[vdW-DF-cx] TiPdNiAl(110) surface in F-43m, 10.6 Å slab: D(E) averaged from about 0.2 eV below to about 0.2 eV above EF = 0.766 states/eV per atom
[vdW-DF2] Rb2AsOF5 in I4mm, neutral Rb vacancy, 36-atom cell: calculated max. energy gap near EF = 3.391 eV, calculated HOMO-LUMO energy gap ΔEHL = 0.000 eV
[HSE06+D3(BJ)] SnPt3S4Se4 in P-3m1, neutral Pt-on-S antisite defect (site 1 of 2), 36 atoms per supercell: calculated max. energy gap near EF = 0.884 eV, calculated HOMO-LUMO energy gap ΔEHL = 0.884 eV
[DFT (PBEsol)] In2Ga4Te3S3, ultrathin sheet (remark: doubtful): electron affinity = 4.16 eV
[DFT (r2SCAN)] BaIrRhCu in R3m: volume = 22.7 Å³/atom
[r2SCAN+rVV10] V5Cr4 in I4/mmm: D(E) averaged from about 0.2 eV below to about 0.2 eV above EF = 0.956 states/eV per atom
[hybrid DFT (HSE06)] In8GaBi2 in Immm: calculated E_gap = 0.00 eV
[DFT (PBEsol)] ordered Hf0.25Zr0.75Sb0.5P0.5(11-20) surface in P3m1, 3.8 Å slab: D(E) averaged from about 0.2 eV below to about 0.2 eV above EF = 0.541 states/eV per atom